Mg2ZnO3 (P-3m1)
functional: HSE06 hybrid DFT
theoretical least direct gap: 4.97 eV

K2CuTaSe4 (Fddd)
functional: r2SCAN meta-GGA
shear modulus: 9 GPa
Young's modulus: 24 GPa

Na6TeO6 (R-3)
functional: r2SCAN meta-GGA
lattice thermal conductivity in its best direction at 300 K by the Boltzmann equation in r2SCAN: 4.57 W/(m K)

CrNb$_{4}$Si$_{3}$ (No. 140)
functional: DFT (PBEsol)
formation energy: -0.7 eV per atom